## YPaPoO6 [C2/m, #12]
hybrid DFT (HSE06) results
calculated VBM–CBM gap: 4.03 eV

## MgCd3 [Imm2, #44]
DFT (r2SCAN) results
calculated VBM–CBM gap: 0.00 eV
experiment: MgCd3 (DO_19, P63/mmc): band gap = 0 eV (a metal, no gap)

## KCuH2 [C2/c, #15]
hybrid DFT (HSE06) results
calculated VBM–CBM gap: 2.51 eV

## PrDyO2Te [P4/nmm, #129]
DFT (r2SCAN) results
remark: 4f levels left out
calculated VBM–CBM gap: 1.78 eV

## LiIn2PS2 [I-4m2], start: r²SCAN
GW (G₀W₀@r2SCAN) results
calculated VBM–CBM gap: 2.48 eV

## Ge2As2Te5 [P-3m1]
r2SCAN+rVV10 results
calculated VBM–CBM gap: 0.28 eV

## Th3Mg2C [P4_132, #213]
DFT-PBEsol results
calculated VBM–CBM gap: 0.00 eV

## K2SnO3 [Pnma]
hybrid DFT (HSE06) results
calculated VBM–CBM gap: 3.94 eV

## Ca2SnAsBr5 [P3m1, #156]
hybrid DFT (HSE06) results
calculated VBM–CBM gap: 1.95 eV

## Li3WO3N [Pc, #7]
hybrid DFT (HSE06) results
calculated VBM–CBM gap: 4.05 eV

## Li12ScF15 [C2/m]
hybrid DFT (HSE06) results
calculated VBM–CBM gap: 9.14 eV

## AuSnAs [Cc, #9]
hybrid DFT (HSE06) results
calculated VBM–CBM gap: 0.29 eV

## KBr2Cl [Pnma, #62]
hybrid DFT (HSE06) results
calculated VBM–CBM gap: 3.39 eV

## (NF3)(BrF5) [P2_1/m, #11]
hybrid DFT (HSE06) results
calculated VBM–CBM gap: 4.55 eV

## 1T-HfSe2 [P-3m1, #164]
r2SCAN+D4 results
calculated VBM–CBM gap: 0.85 eV
experiment: band gap = 1.1 eV

## monoclinic Li3InCl6
hybrid DFT (HSE06) results
calculated VBM–CBM gap: 4.91 eV